Calculated properties

oxygen on a monolayer of Mo on Pt(111) at +5% strain was studied in BEEF-vdW (VASP), where its O adsorption energy at 1/4 ML equals -4.44 eV, its O adsorption energy from 1/4 to 1/2 ML equals -4.33 eV, its O adsorption energy from 1/2 to 1 ML equals -3.71 eV, its change in work function at 1/4 ML equals -0.19 eV and its upright O vibration at 1/4 ML equals 460 cm⁻¹.

Ge hopping along O-Si⁴⁺-O in amorphous SiO2, model A (around 79: Si-O-Si 137° and 138°) was studied in PET-MAD (a learned potential), where its energy change in the hop equals 0.137 eV and its migration barrier equals 1.01 eV.

Within RPA (GPAW), adsorbed oxygen on a single-layer Ru skin on Au(111) is found to have a O adsorption energy at 1/4 ML of -3.75 eV, a O adsorption energy from 1/4 to 1/2 ML of -3.12 eV and a O adsorption energy from 1/2 to 1 ML of -2.55 eV.

Within CCSD(T) at the basis limit, the insertion of AlCl into H3Si-SiH2OH is found to have an insertion barrier of 96.13 kJ/mol, a reaction energy of -61.36 kJ/mol and a singlet-triplet gap of the attacker of 290.86 kJ/mol.

Within r2SCAN (VASP, free layers: 2, k points: 12, layers: 4), oxygen on a monolayer of Hf on Zr(0001) is found to have a O adsorption energy at 1/4 ML of -6.66 eV, a O adsorption energy from 1/4 to 1/2 ML of -6.45 eV, a O adsorption energy from 1/2 to 1 ML of -5.68 eV, a change in work function at 1/4 ML of -0.31 eV and a upright O vibration at 1/4 ML of 434 cm⁻¹.

a Σ3(112) tungsten boundary with one H atom inserted in cavity 1 and another in cavity 3 was studied in r2SCAN (CP2K, on a learned potential's structure), where its specific resistance equals 1.102 fΩ m².

Within BEEF-vdW (Quantum ESPRESSO), atomic oxygen on a +2% strained Rh(111) surface is found to have a O adsorption energy at 1/4 ML of -1.75 eV and a upright O vibration at 1/4 ML of 428 cm⁻¹.

a Σ13(320) Mo grain boundary with S substituted at both the loose and tight sites was studied in DFT (r2SCAN), where its segregation energy per defect equals -2.17 eV, its boundary energy equals 0.0208 J/m², its excess volume equals 1.07 Å and its specific resistance equals 1.153 fΩ m².

Within PET-MAD (a learned potential), a Σ5 twist (100) grain boundary in Cu with its roomy atom taken out and S for its tight atom is found to have a segregation energy per defect of -0.594 eV and an excess volume of 0.938 Å.

O₂ on Ni(111) with 3/8 ML of preadsorbed O away from the pair was studied in r2SCAN (our DFT code), where its O2 dissociation barrier equals 0.00 eV, its O2 dissociative adsorption energy equals -2.10 eV and its work function before O2 arrives equals 6.28 eV.

gallium replacing silicon at site 2 (surrounded by 1 Ge and 3 Si) in atomic layer 3 of sample 4 of an amorphous Ti₀.₃₃(Si,Ge)0.67 contact on Si₀.₅Ge₀.₅ was studied in r2SCAN (VASP, relaxed), where its segregation energy from the bulk equals -0.487 eV, its shift of the electron barrier equals 0.497 eV and its volume added by the dopant equals 1.70 Å³.

O hopping along Si²⁺-Si³⁺-O at a Si(001)/SiO2 interface, model B (entry 15: Si-Si 2.32 Å, Si-O-Si 138°) was studied in PET-MAD (a learned potential, repeats: 2x1x1), where its energy change in the hop equals 6.91 eV and its migration barrier equals 6.91 eV.

Within the mean of r2SCAN and BEEF-vdW, O* on Os(0001) is found to have a O adsorption energy at 1/4 ML of -2.55 eV, a O adsorption energy from 1/4 to 1/2 ML of -2.06 eV, a O adsorption energy from 1/2 to 1 ML of -1.43 eV, a change in work function at 1/4 ML of 0.01 eV, a upright O vibration at 1/4 ML of 507 cm⁻¹ and an energy of swapping the top two layers under oxygen of 0.00 eV/atom.

Within BEEF-vdW (Quantum ESPRESSO, free layers: 2, k points: 12, layers: 4), atomic oxygen on a +3% strained Pt(111) surface is found to have a O adsorption energy at 1/4 ML of -1.25 eV, a O adsorption energy from 1/4 to 1/2 ML of -0.836 eV, a O adsorption energy from 1/2 to 1 ML of 0.122 eV and a change in work function at 1/4 ML of 0.23 eV.

Sn for Si in the film (site 11, with 7 Ti and 2 Si as neighbours) at a contact of amorphous Ti0.50Si0.50 on Si, sample 17 was studied in PET-MAD (a learned potential, unrelaxed), where its segregation energy from the bulk equals 1.23 eV.

Within kinetic Monte Carlo on PET-MAD (a learned potential), O adsorbed on monolayer Pt on Ir(111) after exposure to 1 L of O₂ at 400 K is found to have an oxygen coverage of 0.28 ML.